DFT results

Task: estimate the ωB97X-D3(BJ) result for the gas-phase protolysis Ir(CH2CHCHCH2)Cp + HI → Ir(CH2CHCHCH2)I + CpH.
Answer: reacting Ir-C bond length in reactant 1 2.19 Å, Mayer bond order of the first reactant's reacting iridium–carbon bond 2.16, Hirshfeld charge of Ir in the first reactant 0.15 e, H–I bond length (reacting bond, second reactant) 1.61 Å and H-I Mayer BO (reacting bond, reactant 2) 0.99

Q: What does ωB97X-D3(BJ) give for the gas-phase ligand-exchange reaction IrH(CO)4 + Zn(C2H5)2 → Ir(C2H5)(CO)4 + ZnH(C2H5)?
A: The r(Ir–C) for the bond formed in the first product is 2.17 Å, the Ir–C Mayer bond order in the first product (new bond) is 0.78, the partial atomic charge (Hirshfeld) on Ir in product 1 is 0.04 e, the r_Zn–H (new bond in product 2) is 1.54 Å, the Mayer bond order between the newly bonded Zn and H atoms in the second product is 0.94 and the partial atomic charge of zinc in the second product (Hirshfeld method) is 0.41 e.